DFT results

an additional F atom in a-Ti₃₅Al₁₅N₅₀ (in one cell, at the most stable site, with nearby atoms Al 1.84, Ti 2.15, Ti 2.35, Ti 2.47 Å away) was studied in r2SCAN (remark: a learned potential made the glass), where its atoms-in-molecules (AIM) net charge on the F atom equals -0.89 e, its approximate volume change per added F atom equals 5.8 Å³, its change in the cell's magnetic moment on adding F equals -1.63 μB and its largest displacement magnitude among host atoms (on Ti) equals 0.30 angstrom.

Within LDA, Zn-doped wurtzite AlN with 6.25% cation substitution and compensating N vacancies on 2.08% of N sites (stress-free, one quasi-random Al45Zn3N47 cell) (remark: not checked against measurements) is found to have a lattice parameter a of 3.105 angstrom and a c of 4.964 angstrom.

The reaction H* + H* → H2(g) (recombinative desorption) at neighbouring atoms of two dimers in one row (Ge-H and Ge-H) on H-covered Ge₀.₈₇₅Sn₀.₁₂₅(001) 2×1 surface, epitaxially strained by −1.9% to match Ge (2.56 nm² cell) was studied in RPBE//r2SCAN+rVV10 (remark: r2SCAN+rVV10 missed its lab check on barriers; one random arrangement of the alloy), where its activation energy Ea equals 1.13 eV and its reverse barrier from the adsorbed products equals 0.23 eV.

Within r2SCAN+rVV10, anatase TiO2 with 2 N for O and 1 O vacancy in 8 formula units (lowest arrangement found, stress-free, space group C2/m) (remark: not checked against measurements) is found to have an average Ti bond length of 1.926 angstrom, a minimum Ti bond distance d_min of 1.789 angstrom, an effective coordination number (ECoN) of Ti of 5.3, a maximum displacement of titanium atoms from their ideal sites of 0.38 angstrom, a maximum displacement of oxygen atoms from their ideal sites of 1.21 angstrom and a maximum displacement of nitrogen atoms from their ideal sites of 0.25 angstrom.